Task: estimate the DFT (r2SCAN) result for TlI-type AgCl [Cmcm].
Answer: DOS effective mass md* of the conduction band 0.28 mₑ, CB effective density of states at 300 K 3.8e+18 per cm³, energy distance from the lowest conduction band to the next 2.55 eV, hole effective mass mh* 0.95 mₑ, m*_DOS,h 2.7 mₑ and effective density of states at the valence band edge at 300 K 1.1e+20 per cm³

Q: What does DFT (r2SCAN) give for SrAg4Au2 [Cmmm]?
A: The real permittivity ε′ at 633 nm is -12 and the imaginary permittivity ε″ at 633 nm is 12.

Task: estimate the DFT (r2SCAN) result for Hf2VIn [P4/mmm].
Answer: heat of formation -0.17 eV/atom

Q: What does r2SCAN+U+rVV10 give for Br2 Co1 H2 [C2/m, No. 12]?
A: The calculated smallest valence-to-conduction band separation at the same k-point is 3.16 eV.